| Crystal | Case | Functional | Remark | Binding energy E_b ((S_O–Ta_Hf)³⁺ formed from S_O²⁺ + Ta_Hf⁺, energy cost of separating the pair) [eV] | Binding energy E_b ((S_O–Ta_Hf)⁺ formed from S_O⁰ + Ta_Hf⁺, energy cost of separating the pair) [eV] | Binding energy E_b ((S_O–Ta_Hf)⁰ formed from S_O⁰ + Ta_Hf⁰, energy cost of separating the pair) [eV] | Binding energy E_b ((S_O–Ta_Hf)⁻ formed from S_O⁰ + Ta_Hf⁻, energy cost of separating the pair) [eV] |
|---|---|---|---|---|---|---|---|
| monoclinic hafnia | sulfur at the oxygen position neighboring tantalum at the hafnium position | PBE0 | a level of S_O–Ta_Hf may be missing | -0.44 | 0.13 | 0.38 | 0.67 |